First-principles data

1. In5AlAsP3Sb2 [Pm]: SG4 mixing enthalpy with respect to Pm In5AlP4Sb2 and Pm In5AlAs4Sb2 -0.670 meV per atom
2. IrNi2 [I4/mmm]: OFR2 density of states within about 0.4 eV of the Fermi energy 1.646 states/eV per atom
3. W5Ag [Cmmm]: WC density of states within about 0.2 eV of the Fermi energy 0.886 states/eV per atom
4. CuGeNO [Pmc21], (010) surface plane, 6.7 Å slab: DFT (PBEsol) CBM depth below vacuum 4.8 eV
5. TiNi6Ge [P4/mmm], neutral germanium-on-titanium antisite, 32-atom supercell, referenced to the pure elements: DFT (PBEsol) ΔEf 0.9 eV
6. Cu2NiAsS4 [I-42m]: r2SCAN meta-GGA cell parameter a 5.242 angstrom, unit-cell parameter c 10.36 angstrom
7. Mg2Au4AgZn [P4/mmm], neutral Ag-on-Au antisite, 32-atom cell, from the pure elements: PET-MAD-S 1.6 (machine-learned potential) ΔEf 0.5 eV
8. P [P-3m1]: HSE06+D3(BJ) calculated Eg 0.0 eV; vs measured: P (black phosphorus): band gap 0.3 eV (layered)